We ran GGA-PBEsol on the point defect Bi_Ge in Fe13Ge3 in Pm-3m, no. 221 (1 in every 6 substituted) and found that its substitution energy is 2.72 eV.

We ran HSE on the point defect Bi_Ca in CaWO4 (calcium wolframate) in I41/a, no. 88 (12.5% Bi substitution) and found that its calculated widest gap near the Fermi level is 4.432 eV, its calculated gap between filled and empty levels is 0.000 eV, its net spin moment of the cell is 1 μB and its largest spin moment on one atom is 0.180 μB.

We ran HSE on a neutral Sc interstitial in ScCuIn in P63/mmc (36-atom cell, from the pure elements) (remark: doubtful: it includes the strain energy of another functional's geometry) and found that its defect formation energy is 1.60 eV.

We ran r²SCAN on the (100) surface of TaNb7 in I4/mmm (6.9 Å film) and found that its calculated band gap is 0.00 eV.

We ran DFT-LDA on K2In2AsP in P-1 and found that its calculated band gap is 0.35 eV.

We ran r2SCAN+D3(BJ) on the point defect I_Se (next to 2 Al) in LaAlSe3 in C2/m, no. 12 (1 in every 18 substituted) and found that its calculated widest gap near the Fermi level is 1.559 eV and its calculated gap between filled and empty levels is 0.000 eV.

When the neutral point defect O_i in NiO2F in C2221, no. 20 (32-atom simulation cell, with respect to the elemental phases) is calculated with r2SCAN+rVV10 (remark: doubtful: it includes the strain energy of another functional's geometry), the defect formation energy is -1.08 eV.

In experiments on bulk SrNi2Ge2 (ThCr2Si2 type, I4/mmm), the band gap is 0 eV (a metal, no gap). When a (101) slab of SrNi2Ge2 in I4/mmm, no. 139 (d_slab = 11.5 Å) is calculated with vdW-DF2, the calculated band gap is 0.00 eV.

When the (100) surface of AuSn in Pnma (8.7 Å film) is calculated with HISS, the density of states within about 0.2 eV of the Fermi level is 0.403 states/eV per atom.

When the point defect Se_Zn in stannite-type copper zinc tin sulphide (1 in every 4 substituted) is calculated with GGA-PBEsol, the calculated gap between filled and empty levels is 0.131 eV.

When CaLa2Ni4Ga2 in C2/m, no. 12 is calculated with MACE-MPA-0 (machine-learned potential), the volume is 19.7 Å³ per atom.

We ran HSE on the neutral point defect C_i in Sc3Ru2Au in P4/mmm, no. 123 (24-atom simulation cell, with respect to the elemental phases) (remark: doubtful: it includes the strain energy of another functional's geometry) and found that its defect formation energy is 0.64 eV.

When the (010) surface of BaMgAl2Si in Imm2 (9.2 Å film) is calculated with r²SCAN, the surface energy is 0.91 J/m².

We ran HSE on a (11-20) slab of ordered In0.5Al0.5As0.5Sb0.5 in R3m, no. 160 (d_slab = 6.5 Å) and found that its calculated smallest direct gap is 0.926 eV.

When a (11-20) slab of ordered Hg0.6Zn0.4Te in R3m, no. 160 (d_slab = 6.7 Å) is calculated with r²SCAN, the calculated smallest direct gap is 1.349 eV.

We ran r2SCAN+D3(BJ) on the point defect Se_Bi in K4Na2AsBi in P-6m2, no. 187 (1 in every 4 substituted) and found that its calculated widest gap near the Fermi level is 0.282 eV and its calculated gap between filled and empty levels is 0.000 eV.

We ran mBEEF on ZrV2Mn in Immm, no. 71 and found that its volume is 14.5 Å³ per atom.

When TaSi3C4 in Amm2, no. 38 is calculated with GFN1-xTB (tight binding), the density of states within about 0.4 eV of the Fermi level is 0.350 states/eV per atom.

When PdPtNiTe6 in P312 is calculated with HSEsol, the density of states within about 0.4 eV of the Fermi level is 0.349 states/eV per atom.

When a slab cut parallel to the (11-20) plane of BeZnS2 (approximately 7 Å thick, {110} in cubic notation, with oxygen replacing the outermost sulfur) is calculated with HSE03, the electron affinity is 2.93 eV.

We ran vdW-DF2 on the point defect Si_P (site 3 of 4) in ordered InP0.5As0.25Sb0.25 in Cm, no. 8 (1 in every 8 substituted) (remark: doubtful: it includes the strain energy of another functional's geometry) and found that its substitution energy is 1.22 eV.

We ran PET-OMat-S (machine-learned potential) on RuIr3Pt2Ni2Si8 in Cm, no. 8 and found that its volume is 13.5 Å³ per atom.

When the neutral point defect Vac_In in Sc3In2AlN6 in P2/m, no. 10 (cell size N_atoms = 24) is calculated with BEEF-vdW (remark: doubtful: the moment doesn't fit the electron count, so bands are partly filled on this k-mesh), the net spin moment of the cell is 2.586 μB and the largest spin moment on one atom is 0.345 μB.

When the point defect Br_At (2-fold site) in a sheet of LaAt3 (1 in every 24 substituted) is calculated with HISS, the electron affinity is 3.43 eV.

When the point defect N_O (site 4 of 5) in ordered Y2Hf0.5Zr0.5O5 in P-1, no. 2 (1 in every 20 substituted) is calculated with HISS (remark: doubtful), the calculated widest gap near the Fermi level is 3.697 eV.

We ran SCAN on Cs2CdF4 in I4/mmm, no. 139 and found that its calculated band gap is 4.71 eV.

We ran r2SCAN+D3(BJ) on laitakarite (Bi4Se2S) and found that its density of states within about 0.4 eV of the Fermi level is 0.133 states/eV per atom.

When the neutral point defect Vac_Bi in In2PBi in I-42d, no. 122 (32-atom simulation cell, with respect to the elemental phases) is calculated with HSE (remark: doubtful: it includes the strain energy of another functional's geometry), the defect formation energy is 2.56 eV.

When a (001) slab of Au8CuIn2 in Immm, no. 71 (d_slab = 17.7 Å) is calculated with r²SCAN, the density of states within about 0.2 eV of the Fermi level is 0.322 states/eV per atom.

When a (100) slab of ordered PbSe0.4Te0.6 in I4/mmm, no. 139 (d_slab = 6.7 Å) is calculated with HSE, the calculated band gap is 0.00 eV.

We ran r²SCAN on HfSe2 (hafnium(IV) selenide) in Pca21, no. 29 and found that its volume is 22.8 Å³ per atom.

When IrAg2Zn8 in Immm is calculated with OFR2, the density of states within about 0.4 eV of the Fermi level is 0.257 states/eV per atom.